Compound  Symmetry  expt.  Functional  Remark  Result
CuPdTe4  P2/m  -  r²SCAN+rVV10  -  electrons per atom (filled shells, Cu 3d) 9.7; band centre from the Fermi level (filled shells, Cu 3d) -3.23 eV; electrons per atom (filled shells, Pd 4d) 9.1; band centre from the Fermi level (filled shells, Pd 4d) -3.82 eV; electrons per atom (filled shells, Te 5s) 1.9; band centre from the Fermi level (filled shells, Te 5s) -11.61 eV
ScMg$_{6}$Zr  P4/mmm, no. 123  -  r2SCAN  -  volume 22 Å³/atom
ScMn2Al10  Cmcm  -  r2SCAN  metallic, and in good metals electrons carry most of the heat  bulk over shear modulus 1.58; longitudinal sound speed 7.02 km/s; transverse sound speed 4.11 km/s; mean sound speed 4.56 km/s; Debye temperature 542 K; minimum lattice thermal conductivity 1.4 W/(m K)
CsNp$_{2}$Se$_{6}$  C2/m, no. 12  -  r²SCAN+rVV10  -  calculated band gap with spin-orbit coupling 0.00 eV
Ba2InO3Cl  P4/nmm  -  r2SCAN  -  field gradient Vzz (In) 4.51 ×10²¹ V/m²; field gradient's asymmetry (In) 0.00; quadrupole coupling size (In) 84.2 MHz; highest NQR line (In) 14.0 MHz; field gradient Vzz (Cl) 1.35 ×10²¹ V/m²; field gradient's asymmetry (Cl) 0.00
europium thiosilicate  P2$_{1}$/m, no. 11  -  r2SCAN  -  gap slope with pressure -52.2 meV/GPa; calculated gap slope with log volume 2.08 eV; calculated least direct gap slope with log volume 1.85 eV; log moment slope with log volume 0.01; hydrostatic bulk modulus 40.0 GPa
C$_{4}$H$_{10}$N$_{2}$  P2$_{1}$/c, no. 14  -  r²SCAN+rVV10  -  calculated least direct gap 5.10 eV
V2RhGe  P21/m  -  r²SCAN + SOC  -  magnetic anisotropy constant 0.19 MJ/m³; magnetic anisotropy energy 0.032 meV per magnetic atom; spin magnetisation 0.10 T
Ac$_{3}$Ta$_{2}$N$_{5}$S$_{2}$  I4/mmm, no. 139  -  r2SCAN  -  distance to the next valence band 0.00 eV
Li$_{4}$CrNbO$_{6}$  C2, no. 5  -  r²SCAN+U  -  formation energy -2.6 eV/atom
TiIrIn  C2/m, no. 12  -  r2SCAN  -  volume 19 Å³/atom
Ba$_{2}$PtRhN$_{2}$  Pmmm, no. 47  -  r2SCAN  -  elastic constant (C11) 256 GPa; elastic constant (C12) 45.9 GPa; elastic constant (C13) 46.6 GPa; elastic constant (C22) 267 GPa; elastic constant (C23) 58.1 GPa; elastic constant (C33) 126 GPa
RbAgThS3  Cmcm  -  r²SCAN+rVV10 shifted to the HSE06 gap  -  refractive index at 589 nm (along a) 2.49; refractive index at 589 nm (along b) 2.27; refractive index at 589 nm (along c) 2.49
C$_{14}$H$_{20}$CoN$_{10}$O$_{8}$  P$\bar{1}$, no. 2  -  r²SCAN+rVV10  -  formation energy -0.4 eV/atom
chalcopyrite CuGaTe2  I-42d  -  r²SCAN + SOC  -  valence split off energy 0.56 eV; valence spin splitting 1 meV; valence spin splitting coefficient α 0.10 eV Å; conduction spin splitting 0.00 meV
Rb$_{3}$TlAc$_{2}$O$_{6}$  C2/m, no. 12  -  r²SCAN shifted to the HSE06 gap  -  refractive index at 589 nm (perpendicular to the ab plane) 1.95; refractive index at 589 nm (along a) 2.06; refractive index at 589 nm (along b) 2.06
Zr$_{3}$Pd$_{2}$Al$_{4}$  C2/m, no. 12  -  r2SCAN  -  volume 18 Å³/atom
orthorhombic UB$_{2}$C  -  UB2C (β, rhombohedral, R-3m): band gap 0 eV (a metal, no gap)  r2SCAN  -  calculated band gap with spin-orbit coupling 0.00 eV
Y$_{6}$InSe$_{3}$S$_{2}$  C2/m, no. 12  -  r2SCAN  -  permittivity at 633 nm (ε1) -2.2; permittivity at 633 nm (ε2) 7.5
KFeAs  P4/nmm, no. 129  -  r²SCAN+rVV10  -  net magnetic moment 0.0 μB/atom
dimorphite (As4S3)  Pnma  -  r²SCAN+rVV10  -  nearest neighbours (As–S) 2.22 Å
Ba$_{3}$Pd$_{4}$P$_{4}$  C2/m, no. 12  -  r2SCAN  -  colour CIELAB (L*) 64; colour CIELAB (a*) 5; colour CIELAB (b*) 6; colour CIELAB (C*) 8
BaIn$_{3}$Bi$_{3}$  R$\bar{3}$, no. 148  -  r²SCAN+rVV10  -  electrons per atom (filled shells, Ba 5p) 6.0; band centre from the Fermi level (filled shells, Ba 5p) -14.35 eV; electrons per atom (filled shells, In 5s) 1.4; band centre from the Fermi level (filled shells, In 5s) -5.07 eV; electrons per atom (filled shells, In 5p) 1.8; electrons per atom (filled shells, Bi 6s) 1.7
Ti$_{6}$AlSn  P$\bar{6}$m2, no. 187  -  r2SCAN  -  formation energy -0.3 eV/atom